HSE gives Ba4LaNb3O12 in Fmm2 a computed band gap of 0.00 eV. r2SCAN + SOC predicts that Ag2PdS2O8 in P-1 has a valence spin splitting of 0.00 meV, a valence spin splitting coefficient α of 0.00 eV Å, a conduction spin splitting of 0.00 meV and a conduction spin splitting coefficient α of 0.00 eV Å. r2SCAN+rVV10 gives NiLa4Se3 in P2/c a plasma frequency of 1.48 eV, a rms Fermi velocity of 2.17 ×10⁵ m/s, a resistivity times mean free path of 52.4 ×10⁻¹⁶ Ω m², a lowest plasma frequency of 1.45 eV, a highest plasma frequency of 1.52 eV and a resistivity times mean free path along best axis of 49.9 ×10⁻¹⁶ Ω m². r²SCAN gives batisite (Ti2BaNa2Si4O14) in Ima2 a field gradient Vzz (Ba) of 13.7 ×10²¹ V/m², a field gradient's asymmetry (Ba) of 0.28, a quadrupole coupling size (Ba) of 78.3 MHz and a highest NQR line (Ba) of 39.7 MHz.